Compound	Symmetry	Functional	Bulk elastic modulus [GPa]
TaWCN	Cm	PET-MAD-S 1.6 (machine-learned potential)	285